DFT results

MS-PBEl gives PtCu3Al4 in Im-3m a theoretical band gap of 0.00 eV.

HSE06 predicts that MgSn₄Te₅ in I4/m has a theoretical band gap of 0.39 eV.

PBEsol predicts that the (010) facet of SrRh₂Bi₂ in P2₁/m (4.7 Å thin film) has a theoretical band gap of 0.00 eV.

HSE06 predicts that the (11-20) surface of KNbO3 in R-3 (10.9 Å film) has a theoretical band gap of 5.52 eV.

HSEsol gives a two-dimensional crystal of WOF₃ in Cmcm (2 layers thick) a theoretical band gap of 0.00 eV.

HSE12s predicts that a film with its surfaces parallel to the (11-20) planes of HgBiAs (roughly 8 Å in thickness, outermost Hg sites occupied by In) has a theoretical band gap of 0.00 eV.

HSE06 gives a film with its surfaces parallel to the (001) planes of In₂Se (roughly 9 Å in thickness, outermost In sites occupied by Ag) a theoretical band gap of 0.00 eV.

r2SCAN predicts that Mn5BeTe6 in Cm (remark: not the ground state) has a theoretical band gap of 0.74 eV.

Experimentally, bulk V3Ir (A15, Pm-3n) has a band gap of 0 eV (a metal, no gap). HISS+SOC predicts that the (110) facet of V₃Ir in Fm-3m (10.5 Å thin film) has a theoretical band gap of 0.00 eV.

r²SCAN+D3(BJ) gives a two-dimensional crystal of Hf₂TiTe₆ in C2/m (1 ML) a theoretical band gap of 0.00 eV.

HSE06 gives the (010) facet of ScInAl₂N₄ in C2/m (4.6 Å thin film) (remark: doubtful: the run may have ended in a false, metastable or unconverged electronic or spin state) a theoretical band gap of 0.00 eV.

SCAN+rVV10 predicts that TaNi₂Ga in Fm-3m has a theoretical band gap of 0.00 eV.

r2SCAN gives the (100) surface of BaMn2Bi2 in I4/mmm (9.1 Å film) (remark: not the ground state) a theoretical band gap of 0.00 eV.

MGGAC gives the (10-10) facet of BaLaTe₂ in R-3m (8.0 Å thin film) a theoretical band gap of 0.00 eV.

HSE06 gives the (100) surface of RuB in Immm (4.3 Å film) a theoretical band gap of 0.00 eV.

HSE12s gives FePd₈Cu₂ in C2/m a theoretical band gap of 0.00 eV.